Calculated properties

Calculations on Mn<sub>2</sub>Fe<sub>5</sub>GaN<sub>8</sub> (I-4m2) with r2SCAN yield a volumetric mass density of 5.36 g/cc, an atomization energy per atom of 4.68 eV atom⁻¹ and a Fermi-level density of states of 0.259 per eV per atom.
Calculations on Li<sub>8</sub>LuScTi<sub>4</sub>Te<sub>13</sub> (P3m1) with r2SCAN yield a volumetric mass density of 5.25 g/cc, an E<sub>compound</sub> − E<sub>competing</sub> phases of 48 meV atom⁻¹, an atomization energy per atom of 3.66 eV atom⁻¹ and a Fermi-level density of states of 0.20 per eV per atom.
Calculations on tellurium trioxide (TeO<sub>3</sub>) (Fd-3m) with r2SCAN yield an electronic contribution to the dielectric constant from r2SCAN of 3.35.
With r2SCAN, we obtain for gallium antimonate (GaSbO<sub>4</sub>) (Pnc2) (no spin) a cell volume per atom of 11 Å³/atom.
With r2SCAN, we obtain for ordered Ba<sub>0.4</sub>Ca<sub>0.6</sub>O (P-3m1) a net magnetic moment μ of 0.0 μB/atom.
With r²SCAN+U, we obtain for GeVO<sub>3</sub> (R-3) a net magnetic moment μ of 0.0 μB/atom.
Calculations on BiSbF (P1) with r²SCAN+rVV10 yield a volumetric mass density of 7.93 g/cc, an E<sub>compound</sub> − E<sub>competing</sub> phases of 40 meV atom⁻¹, an atomization energy per atom of 3.23 eV atom⁻¹ and a Fermi-level density of states of 0.09 per eV per atom.
With r2SCAN, we obtain for MnRhAuAl<sub>2</sub> (I4mm) an E<sub>f</sub> of -0.6 eV atom⁻¹.